First-principles data

Crystal  System  Functional  Remark  Reverse barrier [eV]
H-terminated Ge(111) with one H per top-layer Ge atom  etch step (*Ge)2GeI2 + I2(g) → (*Ge)GeI3 + *GeI (I2 breaking the Ge-Ge back bond; once the site has reacted with 1 HI), 1.25 nm² surface cell  RPBE//r²SCAN+rVV10  r2SCAN+rVV10 missed its lab check on barriers; a ligand bridges two atoms, which the equation doesn't show; a lower path may exist; other bonds change too  0.80